Computed values

At the r2SCAN+SOC level, FrCdCl3 in No. 221 shows an effective mass of electrons of 0.27 mₑ. At the DFT (r2SCAN) level, SrZn2P2 in No. 164 (at 3 GPa) shows an effective mass of electrons of 0.33 mₑ. According to DFT-PBEsol, K2NaLiZn2Te4 in No. 21 has an effective mass of electrons of 0.16 mₑ. According to DFT (r2SCAN), KRb2Sc3Te6 in No. 8 (remark: doubtful) has an effective mass of electrons of 0.75 mₑ. According to DFT (r2SCAN), Cs2SnF3Br in No. 107 has an effective mass of electrons of 0.53 mₑ. According to LDA (VWN), KBaHgAs in No. 216 has an effective mass of electrons of 0.18 mₑ. At the DFT-PBEsol level, LiTaO2 in No. 194 shows an effective mass of electrons of 1.40 mₑ. According to PBEsol+D3(BJ)-ATM, AlGaTe5 in No. 82 has an effective mass of electrons of 0.18 mₑ. At the DFT (LDA) level, Cd2InSbO6 in No. 146 shows an effective mass of electrons of 0.17 mₑ. According to DFT (r2SCAN), CsK2Cu3As2 in No. 166 has an effective mass of electrons of 0.35 mₑ. At the TASK level, Hf2N2Se in Immm (remark: doubtful) shows an effective mass of electrons of 0.46 mₑ. According to r2SCAN+rVV10, Rb2CaThSe4 in P2/m has an effective mass of electrons of 0.72 mₑ. At the DFT (r2SCAN) level, Mg4HfSnO8 in No. 216 shows an effective mass of electrons of 0.36 mₑ. At the N12 level, AuAlI4 in No. 82 shows an effective mass of electrons of 0.41 mₑ. At the HSE06+D3(BJ) level, La3YTeSe3At4 in No. 8 (remark: doubtful) shows an effective mass of electrons of 1.31 mₑ. At the r2SCAN-L level, NbPtIn in No. 216 shows an effective mass of electrons of 0.13 mₑ.